Computed values

Task: estimate the r²SCAN+rVV10 result for a (10-11) slab of BaFe2H6 (barium iron hydride) (space group #191) (9.2 Å thick film).
Answer: calculated electronic band gap 0.00 eV

Q: What does r²SCAN+D3(BJ) give for the (100) surface of K2CdCl4 (space group C2/m) (5.7 Å film)?
A: The calculated electronic band gap is 4.54 eV.

Task: estimate the DFT (PBEsol) result for a (110) film of RuNi2Cu2Al5 (about 8 Å thick (on the ordered crystal's own axes), with Pt for the outermost Al).
Answer: calculated electronic band gap 0.00 eV

Q: What does r2SCAN meta-GGA give for the Ba-Cu-Zn compound Ba2CuZn (space group #38)?
A: The calculated electronic band gap is 0.00 eV.

Task: estimate the HSE06 hybrid DFT result for the (001) surface of Ga3P2As (space group C2/m) (10.0 Å film).
Answer: calculated electronic band gap 0.00 eV

Task: estimate the DFT-LDA result for K2AgAuC4 (potassium silver gold carbide) (space group #47).
Answer: calculated electronic band gap 2.19 eV

Task: estimate the HISS result for a (001) slab of V-Mo compound VMo2 (space group #139) (18.4 Å thick film).
Answer: calculated electronic band gap 0.00 eV

Task: estimate the DFT (PBEsol) result for the Sr-Ca-Au compound SrCa2Au3 (space group #123).
Answer: calculated electronic band gap 0.00 eV

Q: What does r²SCAN+rVV10 give for the Y-Co-Ga compound Y2Co2Ga (space group #15)?
A: The calculated electronic band gap is 0.00 eV.

Task: estimate the HSE06 hybrid DFT result for the MoPAs (110) surface (space group #12) (8.9 Å thick film).
Answer: calculated electronic band gap 0.00 eV

Task: estimate the r2SCAN meta-GGA result for a (010) slab of UCoGe (uranium cobalt germanide) (space group #62) (4.3 Å thick film).
Answer: calculated electronic band gap 0.00 eV
In the lab, bulk UCoGe (Pnma) shows a band gap of 0 eV (a metal, no gap).

Task: estimate the HSE06 hybrid DFT result for Mg2PtH4 (space group Fmmm).
Answer: calculated electronic band gap 0.00 eV

Task: estimate the rVV10 result for Zr2I2BrCl (space group #1).
Answer: calculated electronic band gap 0.34 eV

Q: What does HSE06 hybrid DFT give for a (110) film of ScPtAgZn (about 9 Å thick)?
A: The calculated electronic band gap is 0.00 eV.

Task: estimate the BEEF-vdW result for Tb2BiO2 (terbium bismuth oxide) (space group #139).
Answer: calculated electronic band gap 0.00 eV

Q: What does r²SCAN+SOC give for the ullmannite-type IrBiTe (001) surface (9.8 Å thick film)?
A: The calculated electronic band gap is 0.00 eV.

Q: What does r²SCAN+rVV10 give for the Nb-Ir compound NbIr5 (space group #10)?
A: The calculated electronic band gap is 0.00 eV.

Q: What does r2SCAN meta-GGA give for a (10-10) slab of Y-Sc-Pd-In compound YSc2Pd4In (space group #166) (6.7 Å thick film)?
A: The calculated electronic band gap is 0.00 eV.

Task: estimate the DFT (PBEsol) result for a (11-20) slab of TiMoC (titanium molybdenum carbide) (space group #160) (4.5 Å thick film).
Answer: calculated electronic band gap 0.00 eV

Task: estimate the r2SCAN meta-GGA result for a (101) slab of Sc-Ti-Ga compound ScTi2Ga4 (space group #139) (12.5 Å thick film).
Answer: calculated electronic band gap 0.00 eV

Q: What does HSE06 hybrid DFT give for a (100) slab of Nb-Rh-Pt compound Nb2Rh5Pt5 (space group #12) (15.6 Å thick film)?
A: The calculated electronic band gap is 0.00 eV.

Task: estimate the HSE06 hybrid DFT result for the GeSiC (100) surface (space group #119) (5.0 Å thick film).
Answer: calculated electronic band gap 0.00 eV

Q: What does HSE06 hybrid DFT give for CaBe2N2 (calcium beryllium nitride) (space group #140)?
A: The calculated electronic band gap is 3.67 eV.

Q: What does r2SCAN meta-GGA give for Ti3Pd3Ge2Si (space group #189)?
A: The calculated electronic band gap is 0.00 eV.